Calculated properties

Mo2SSe2Te (space group P3m1), P3m1 order with 4% unlike pairs by SCAN (remark: doubtful: it includes the strain energy of another functional's geometry) → ΔE relative to the P3m1 ordered structure (31% unlike pairs) -1.920 meV atom⁻¹